Calculated properties

formula, system, theory, remark, "E_f,eff (300 °C, stoichiometric bulk reference) [eV]"
the Si vacancy on Si-terminated C40 TaSi2(10-11), top atoms shifted to the lowest form found in the cut's own cell, PBEsol, not checked against measurements; its lowest form is 2 × Si vacancy plus Si adatom, 0.42